Simulation summary

At the HSE06 level, vanadium (V, which isn't a vacancy) on La's site in hexagonal La2O3 (P-3m1) (charge +1, spin 1/2, about Cs symmetry, nucleus: La with 7 O at 2.33 to 2.72 Å, 3.4 Å from the atom with the most spin, mean of 2 alike) (remark: hardly checked against measurements for such a metal; the isotropic part lacks core polarization) shows a smallest-magnitude principal value of the ¹³⁹La hyperfine tensor of 4.24 MHz, a lanthanum-139 principal hyperfine constant A_2 (second largest in magnitude) of 4.53 MHz and a lanthanum-139 principal hyperfine constant A_zz (largest in magnitude) of 5.25 MHz.